Calculated properties

SrBi2Cr2O7 in C2
functional: PBE+U
cell parameter a: 11.01 angstrom
b: 5.392 angstrom
c: 7.796 angstrom
lattice angle β of the conventional cell: 126.3 degrees

orthorhombic TiNiGeSi in Pmn2₁
functional: GGA-PBEsol
cell volume per atom: 13 Å³/atom